Computed values

Crystal  System  Functional  Remark  Result
the reaction CH3OH* → CH3O* + H* on Si-terminated Mo3Si(110)  -  r2SCAN+rVV10//rev-vdW-DF2  not checked against measurements  ΔE of reaction with adsorbates at infinite separation -0.29 eV
surface reaction Ti(CH3)Cl3* + SiI3* ⟶ Ti(CH3)Cl2* + SiClI3* on the Si-terminated C54-TiSi2(111) slab  -  rev-vdW-DF2  this method puts whole depositions too far uphill; a pose that displaces a surface atom is lower  ΔE of reaction with adsorbates at infinite separation 1.20 eV
the reaction PF* → F* + P* on Si-terminated hexagonal MoSi2(10-11)  -  RPBE//rev-vdW-DF2  not checked against measurements  ΔE of reaction with adsorbates at infinite separation -1.33 eV
OH-terminated amorphous SiO2 (4.1 OH nm⁻²)  reaction Ru(acac)2(CO)2 → Ru(acac)2(CO)* + CO (Ru(acac)2(CO)2 = bis(acetylacetonato)dicarbonylruthenium) at a full inhibitor layer of (dimethylamino)trimethylsilane (bound by SiMe3(NMe2) + H* → SiC3H9* + C2H7N; 2.8 per nm²), surface cell area 1.45 nm²  r2SCAN+rVV10  not checked against measurements; one patch of a glass that a learned potential made; the slab has a lower form  energy change of reaction from isolated reactants to adsorbed products 1.98 eV
Pt(111) with its terrace covered by 5.6 Cl per nm²  etch step *PtCl + *Cl → PtCl2(g) (the Pt is an adatom, and takes Cl from the terrace), 1.07 nm² supercell  RPBE//r2SCAN+rVV10  not checked against measurements; its electronic state is in doubt  reaction energy to the adsorbed products, before desorption -0.11 eV; reaction energy with the product kept adsorbed in its lowest-energy geometry found -0.09 eV
reaction Ru(EtCp)(dmpd)* → Ru(CH3C(CH)CHC(CH2)CH3)(EtCp)* + H* on Ru(0001)  dmpd: 2,4-dimethylpentadienyl  r2SCAN+rVV10//rev-vdW-DF2  this method puts whole depositions too far uphill; an adsorbed state has a lower form, perhaps behind a barrier  ΔE of reaction with adsorbates at infinite separation -3.11 eV
the reaction CH3CHCH2N(CH3)CH3* → CH3N(CH3)CH2CHCH2* + H* on Ni/Si-terminated NiSi(111)  -  rev-vdW-DF2  not checked against measurements  ΔE of reaction with adsorbates at infinite separation -0.13 eV
clean TiN(100)  reaction Ru(C6H6)(chd) → Ru(chd)* + C6H6* (and then C6H6 leaves to the gas; Ru(C6H6)(chd) = (benzene)(1,3-cyclohexadiene)ruthenium), surface cell area 1.16 nm²  r2SCAN+rVV10  not checked against measurements  energy change of reaction from isolated reactants to adsorbed products -1.86 eV; reaction energy to the fully separated products, referenced to the separated reactants -0.97 eV; desorption energy of the gaseous by-product 0.90 eV
isomerization of the cyclic adsorbate cyclo[C(C)CHCHCHCH]* to ring-opened CHCHCHCHCC* on Mo(110)  -  RPBE//rev-vdW-DF2  not checked against measurements  ΔE of reaction with adsorbates at infinite separation -0.54 eV
bare (111) face of copper  reaction AlMe2(OiPr) → AlMe(OiPr)* + Me* (AlMe2(OiPr) = isopropoxodimethylaluminium) at a full inhibitor layer of acetylacetone (enol) (bound by Hacac → C5H7O2* + ½ H2; 2.7 per nm²), surface cell area 1.48 nm²  r2SCAN+rVV10  not checked against measurements; the inhibitors move aside, over an unknown barrier  energy change of reaction from isolated reactants to adsorbed products -1.49 eV
transfer of one oxygen atom from adsorbed NiO(acac) to the Ni(111) surface to leave adsorbed Ni(acac)  acac: acetylacetonate  optB88-vdW//rev-vdW-DF2  this method puts whole depositions too far uphill  ΔE of reaction with adsorbates at infinite separation 0.06 eV
H-transfer step from adsorbed CHCHCHC to the Rh(211) surface, CHCHCHC* → CCHCHC* + H*  -  r2SCAN+rVV10//rev-vdW-DF2  not checked against measurements; the slab's lower magnetic state isn't used  ΔE of reaction with adsorbates at infinite separation -0.21 eV
CH3CH(CH3)NCHCH* → CH3C(CH3)NCHCH* + H* on the Si-terminated NiSi2(111) surface  -  optB88-vdW//rev-vdW-DF2  not checked against measurements  ΔE of reaction with adsorbates at infinite separation 0.83 eV
amorphous MoO3 with 4.1 OH/nm² (model of the native oxide on Mo)  reaction O-H* + Ru(EtCp)(NC4H4) → O-Ru(EtCp)* + pyrrole (Ru(EtCp)(NC4H4) = (ethylcyclopentadienyl)(pyrrolyl)ruthenium), surface cell area 1.46 nm²  HSE06-D3(BJ)//r2SCAN+rVV10  not checked against measurements; one patch of a glass that a learned potential made  reaction energy to the fully separated products, referenced to the separated reactants -0.76 eV
amorphous WO3 with 4.1 OH/nm² (model of the native oxide on W)  reaction [C2H3O2]* + Ru(EtCp)2 → EtCp* + [C2H3O2]Ru(EtCp) (Ru(EtCp)2 = bis(ethylcyclopentadienyl)ruthenium) at a full inhibitor layer of acetic acid (bound by AcOH + OH* → C2H3O2* + H2O; 3.4 per nm²), surface cell area 1.46 nm²  optB88-vdW//r2SCAN+rVV10  not checked against measurements; one patch of a glass that a learned potential made  reaction energy to the fully separated products, referenced to the separated reactants 2.98 eV
OH-terminated amorphous Al2O3 (7.2 OH nm⁻²)  reaction AlMe3 → AlMe2* + Me* (AlMe3 = trimethylaluminium) at a full inhibitor layer of (dimethylamino)trimethylsilane (bound by SiMe3(NMe2) + H* → SiC3H9* + C2H7N; 2.7 per nm²), surface cell area 1.11 nm²  ωB97M-V//r2SCAN+rVV10  not checked against measurements; one patch of a glass that a learned potential made; the slab has a lower form  energy change of reaction from isolated reactants to adsorbed products -0.05 eV
splitting of surface-bound SiH3N(C(CH3)(NCH(CH3)2))(CH(CH3)2) into surface-bound SiH3 and N,N'-diisopropylacetamidinate fragments on the Si-terminated (111) face of CoSi2  iPr-amd: N,N'-diisopropylacetamidinate  rev-vdW-DF2  not checked against measurements  ΔE of reaction with adsorbates at infinite separation -1.13 eV
the reaction NbH3* → NbH2* + H* on Si-terminated NbSi2(10-12)  -  rev-vdW-DF2  this method puts whole depositions too far uphill; the surface itself rearranges  ΔE of reaction with adsorbates at infinite separation -0.33 eV
Mo(NH2)(CO)2* → Mo(NH2)(CO)* + CO* on the Mo/N-terminated β-Mo2N(001) surface  -  r2SCAN+rVV10//rev-vdW-DF2  this method puts whole depositions too far uphill; the surface itself rearranges  ΔE of reaction with adsorbates at infinite separation 0.49 eV
reaction CoCp2* → Co(cyclo[CCHCHCHCH])(Cp)* + H* on Al/Co-terminated CoAl(110)  -  RPBE//rev-vdW-DF2  this method puts whole depositions too far uphill; the program warned about an electronic state; may include the slab's own magnetism  ΔE of reaction with adsorbates at infinite separation -1.45 eV
H-transfer step from adsorbed BHF to the Ir(111) surface, BHF* → BF* + H*  -  r2SCAN+rVV10//rev-vdW-DF2  not checked against measurements  ΔE of reaction with adsorbates at infinite separation -1.59 eV
otherwise H-passivated Si(001)-2×1 surface  reaction GeH3* + H* → GeH2* + H2(g) (elimination from an adsorbed fragment; the group's H leaves with the other site's H) at neighbouring atoms of two dimers in one row (Ge-GeH3 and Ge-H), 2.36 nm² supercell  HSE06-D3(BJ)//r2SCAN+rVV10 with a CCSD(T) cluster correction  not checked against measurements  ΔE_rxn (separated products) 0.98 eV; reaction energy to the adsorbed products, before desorption 0.95 eV; desorption energy of the gaseous product 0.03 eV
4H-SiC(0001) with bilayer-height steps and H termination away from the reaction site  reaction Cl* + H* → HCl(g) (recombinative desorption) at two neighbouring atoms of a step's edge (C-Cl and C-H), 2.62 nm² supercell  ωB97M-V//r2SCAN+rVV10  not checked against measurements  ΔE_rxn (separated products) 3.44 eV
splitting of Al(C2H5)F* into AlF* and C2H5* on the Al3Ti(110) surface with aluminum as the outermost layer  -  RPBE//rev-vdW-DF2  this method puts whole depositions too far uphill  ΔE of reaction with adsorbates at infinite separation 0.52 eV